Computed values

gas-phase ion-pair formation e⁻ + SnCl3(NHtBu) → SnCl3⁻ + NHtBu⁺ (rearranged) + e⁻ by B2GP-PLYP-D3(BJ)//ωB97X-D3(BJ) (remark: not checked against measurements) → 0 K thermochemical limit for the reaction 3.71 eV
gas-phase dissociative electron attachment e⁻ + MeNH2 → CH2NH2 + H⁻, parent molecule: methylamine by B2GP-PLYP-D3(BJ)//ωB97X-D3(BJ) (remark: not checked against measurements) → 0 K thermochemical limit for the reaction 3.32 eV
gas-phase ion-pair formation e⁻ + MeNO2 → NO2⁻ + CH3⁺ + e⁻, parent molecule: nitromethane by PBE0-D3(BJ)//ωB97X-D3(BJ) (remark: not checked against measurements) → 0 K thermochemical limit for the reaction 10.43 eV
gas-phase dissociative ionization e⁻ + WO2(NMe2) → WO2 + NMe2⁺ + 2 e⁻ by CCSD(T)//ωB97X-D3(BJ) (remark: not checked against measurements; a ground state's spin is unsure; the ion is taken intact, though it has a lower isomer) → 0 K thermochemical limit for the reaction 13.23 eV
the gas-phase ion-pair formation e⁻ + Zr(NMe2)(OH) → Zr(NMe2)⁺ (rearranged) + OH⁻ + e⁻ by r²SCAN-D4//ωB97X-D3(BJ) (remark: not checked against measurements; a ground state's spin is unsure) → 0 K thermochemical limit for the reaction 9.37 eV
the gas-phase dissociative ionization e⁻ + WOF4(AsH3) → WF4(AsH3) + O⁺ + 2 e⁻ by ωB97M-V//ωB97X-D3(BJ) (remark: not checked against measurements) → 0 K thermochemical limit for the reaction 20.75 eV
gas-phase dissociative electron attachment e⁻ + MgH(OEt) → Mg(OEt) + H⁻ by r²SCAN-D4//ωB97X-D3(BJ) (remark: not checked against measurements) → 0 K thermochemical limit for the reaction 2.15 eV
the gas-phase dissociative ionization e⁻ + Sb(SiH3)2 → Sb(SiH3)⁺ + SiH3 + 2 e⁻ by B2GP-PLYP-D3(BJ)//ωB97X-D3(BJ) (remark: not checked against measurements) → 0 K thermochemical limit for the reaction 10.56 eV